DFT results

Calculations on orthorhombic BiYO2Cl2 [Imma, orthorhombic] with r²SCAN+D4 yield a density of 6.25 g/cm³ and an energy above competing phases of 17 meV/atom. With r2SCAN, we obtain for monoclinic Sr3Ca2Ti2O11 [C2/m, monoclinic] a density of 4.29 g/cm³, an energy above competing phases of 59 meV/atom and a cohesive energy of 5.71 eV/atom. With r2SCAN, we obtain for cubic Pd3Ca [Pm-3m, cubic] a density of 8.74 g/cm³, an energy above competing phases of 49 meV/atom, a cohesive energy of 4.12 eV/atom and a states at Fermi level of 0.72 per eV per atom. With PBE, we obtain for Sr2BiTaO6 [R3] a density of 7.03 g/cm³, an energy above competing phases of 30 meV/atom and a cohesive energy of 5.80 eV/atom.